DFT results

Compound, Symmetry, Case, Method, Remark, Result
CrGaS3, Cmc2_1, -, r2SCAN+rVV10, -, computed E_gap 1.27 eV
Y3MnAl3Si2, P-62m, -, r2SCAN meta-GGA, not the ground state, computed E_gap 0.00 eV
Sc2NiIn, P4/mmm, -, r2SCAN meta-GGA, -, DOS near EF (about ±0.4 eV) 0.604 states/eV per atom
PdPt2Sb2, R-3m, "(10-11) face, 10.3-Å-thick slab", r2SCAN+SOC, doubtful, DOS near EF (about ±0.2 eV) 0.391 states/eV per atom